DFT results

In3GaS6 (R3, rhombohedral), -0.75% [11-20] uniaxial strain by DFT-PBE (remark: doubtful: the gap is so narrow that the bands may be inverted) -> average electron effective mass 0.06 m_0
Cu2GaAlSe4 (I-4, tetragonal), -1% [001] uniaxial strain by DFT-PBE -> average electron effective mass 0.07 m_0
LiBiV4O12 (P-1), at 10 GPa by DFT-PBEsol (remark: doubtful) -> average electron effective mass 1.88 m_0
Mo4Se3Te5 (Pm), -3% biaxial strain in the (001) plane by DFT (LDA) (remark: doubtful) -> average electron effective mass 0.44 m_0